{"compound": "Ca2AsH", "space_group": "No. 187", "system": "at 6 GPa", "method": "DFT-LDA", "average volume per atom [Å3/atom]": 23.6}
{"compound": "CdPbS2", "space_group": "No. 187", "method": "DFT-LDA", "average volume per atom [Å3/atom]": 29.0}
{"compound": "Ga2CO", "space_group": "No. 187", "method": "GGA-PBEsol", "incompressibility [GPa]": 154}
{"compound": "Sn2Ag", "space_group": "No. 225", "method": "GGA-PBEsol", "average volume per atom [Å3/atom]": 24.8}